According to PBE+D3(BJ), Se8 Sn1 Ta1 Ti2 [P2/m] (+3.38% shear strain between [100] and [010]) has a density of states within about 0.4 eV of the Fermi energy of 0.368 states/eV per atom, a strain energy per atom of 3.103 meV per atom and a σ_shear of 1.321 GPa.
According to PBE+D3(BJ), Mo1 S8 V1 W2 [P3m1] has a density of states within about 0.4 eV of the Fermi energy of 0.157 states/eV per atom, a spin polarisation near the Fermi level of -22.48 % and a largest single-site spin moment (m_max) of 0.727 μ_B.
At the DFT (PBE) level, Fe2CoPtNi8 [Amm2] shows a density of states within about 0.4 eV of the Fermi energy of 1.007 states/eV per atom, a spin polarisation near the Fermi level of -55.60 % and a largest single-site spin moment (m_max) of 2.877 μ_B.
At the DFT (r2SCAN) level, N7 Nb2 Ta2 V3 [C2/m] (-1.2% biaxial strain in the (001) plane) shows a density of states within about 0.4 eV of the Fermi energy of 0.511 states/eV per atom, a strain energy per atom of 3.851 meV per atom and a ⟨σ∥⟩ (tension positive) of -5.108 GPa.
At the DFT (PBEsol) level, Cu1 Mg5 O6 [Cmmm] (at 5 GPa) shows a density of states within about 0.4 eV of the Fermi energy of 0.161 states/eV per atom, a spin polarisation near the Fermi level of -16.07 % and a largest single-site spin moment (m_max) of 0.306 μ_B.
According to DFT (r2SCAN), Mo1 Si8 W3 [P2/m] (+1.5% biaxial strain in the (010) plane) has a density of states within about 0.4 eV of the Fermi energy of 0.107 states/eV per atom, a strain energy per atom of 10.67 meV per atom and a ⟨σ∥⟩ (tension positive) of 8.234 GPa.
According to optB88-vdW, Mo1 S8 Ta2 W1 [Cm] (+2.4% biaxial strain in the (001) plane) has a density of states within about 0.4 eV of the Fermi energy of 0.407 states/eV per atom.
At the BLYP level, HfWTi2O8 [Cmmm] shows a density of states within about 0.4 eV of the Fermi energy of 0.490 states/eV per atom, a spin polarisation near the Fermi level of 32.63 % and a largest single-site spin moment (m_max) of 0.784 μ_B.
According to DFT (PBEsol), Co3 Li4 Mn1 O8 [R-3m] (-3% biaxial strain in the (0001) plane, other dimensions held) (remark: doubtful) has a density of states within about 0.4 eV of the Fermi energy of 0.290 states/eV per atom.
At the DFT (LDA) level, Ge5 S3 Se7 [P3m1] (on the lattice of Sn5S3Se7) shows a density of states within about 0.4 eV of the Fermi energy of 0.408 states/eV per atom.
At the DFT (LDA) level, Sn1 Te4 V1 [P2/m] (+2.25% shear strain between [100] and [010]) shows a density of states within about 0.4 eV of the Fermi energy of 0.807 states/eV per atom and a largest single-site spin moment (m_max) of 0.000 μ_B.
At the DFT (PBEsol) level, MnPO4 [Cmcm] (+2% biaxial strain in the (001) plane) shows a density of states within about 0.4 eV of the Fermi energy of 0.147 states/eV per atom, a spin polarisation near the Fermi level of 99.94 % and a largest single-site spin moment (m_max) of 3.208 μ_B.
According to DFT (PBEsol), In6Se7 [P21/m] (at 6 GPa) has a density of states within about 0.4 eV of the Fermi energy of 0.146 states/eV per atom.
At the DFT (LDA) level, CuO [P63/mmc] (remark: doubtful) shows a density of states within about 0.4 eV of the Fermi energy of 0.903 states/eV per atom.
According to GFN1-xTB (tight binding), Mo1 Nb1 S8 Ti2 [C2/m] (-0.5% biaxial strain in the (100) plane) has a density of states within about 0.4 eV of the Fermi energy of 0.924 states/eV per atom.
At the PW91 level, CoPt2Ni3Si6 [P4mm] (+0.5% biaxial strain in the (001) plane) shows a density of states within about 0.4 eV of the Fermi energy of 0.276 states/eV per atom.